crystal & symmetry & system & theory & result & expt. \\
\hline
Zr$_2$SnO$_6$ & P-31m & - & B3LYP & calculated band gap 4.21 eV & - \\
MnP-type zirconium monotelluride & Pnma & - & r²SCAN & mass density 7.33 g/cc; ΔE vs. competing phases 25 meV atom⁻¹; cohesive energy 4.99 eV atom⁻¹; D(E$_F$) 0.37 per eV per atom & - \\
Ni$_2$InGe & P2$_1$/m & - & r²SCAN & G-modulus 49 GPa; E 130 GPa & - \\
Ho$_2$Hg$_3$Pb$_3$ & Pmmm & - & r²SCAN & electrical resistivity at 300 K 29.6 micro-ohm cm & - \\
BaZn$_2$Sb$_2$ & Pnma & (001) slab & PBEsol & surface energy σ 0.53 J m⁻² & - \\
K$_3$Ag$_2$ & C2/c & - & r²SCAN+rVV10 & magnetization M 0.00 Bohr magnetons per atom & - \\
ordered Ba$_{0.5}$Sr$_{0.5}$O & R-3m & - & vdW-DF3-opt2 & mass density 5.63 g/cc; ΔE vs. competing phases 21 meV atom⁻¹ & - \\
Na2Cd2TeO6 & C2/m & - & HSE06 & calculated band gap 3.00 eV & - \\
rock-salt thulium monophosphide & - & - & r²SCAN with the coupling to phonons & Sommerfeld constant from r2SCAN with any spin-orbit coupling correction included 0.40 mJ/(mol K²) & - \\
NbMo$_5$ & Cmmm & - & r²SCAN & mass density 9.92 g/cc; ΔE vs. competing phases 0 meV atom⁻¹; cohesive energy 5.83 eV atom⁻¹; D(E$_F$) 0.49 per eV per atom & - \\
Fe$_6$Ga$_2$Al & C2/m & - & r²SCAN & bulk modulus B$_0$ 144 GPa & - \\
Al$_2$SiSe & I-42d & - & r²SCAN's bands fitted to HSE06's (with spin-orbit coupling) & band gap used in the calculation (HSE06 with spin-orbit coupling) 1.77 eV & - \\
Ru$_5$Ir$_4$ & I4/mmm & - & r²SCAN & magnetization M 0.00 Bohr magnetons per atom & - \\
Sc5AsS4 & Immm & - & r²SCAN & magnetization M 0.00 Bohr magnetons per atom & - \\
thortveitite-type lutetium disilicate & - & - & a fit to the RPA's screening (on r²SCAN's bands) & screening parameter μ 1.45 Å⁻¹ & - \\
zircon-type scandium orthovanadate & - & (310) slab & r²SCAN & surface energy σ 0.77 J m⁻² & - \\
Sr$_2$Ag$_5$Al$_5$ & Pmmm & - & anisotropic Eliashberg theory in PBEsol & superconducting transition temperature from anisotropic Eliashberg theory 0.4 K & - \\
yttrium tritelluride & Cmcm & - & PBEsol & electrical resistivity at 300 K 17.2 micro-ohm cm & - \\
TiSn$_2$O$_6$ & P4$_2$/mnm & - & r²SCAN & maximum directional lattice thermal conductivity at room temperature from the Boltzmann transport equation with r2SCAN 21.21 W m⁻¹ K⁻¹ & - \\
CdGaON & Pmc21 & - & r²SCAN & bulk modulus B$_0$ 135 GPa & - \\
La3GaOS5 & Pnma & - & r²SCAN & E$_f$ -2.36 eV atom⁻¹ & - \\
CaSnSiO$_5$ & C2/c & - & r²SCAN & mass density 4.52 g/cc; ΔE vs. competing phases -3 meV atom⁻¹; cohesive energy 5.78 eV atom⁻¹ & density 4.3 g/cm³ (malayaite) \\
MgNi$_4$O$_8$ & Imm2 & - & r²SCAN+U & G-modulus 59 GPa; E 157 GPa & - \\
magnesium germanium diphosphide & I-42d & - & r²SCAN & magnetization M 0.00 Bohr magnetons per atom & - \\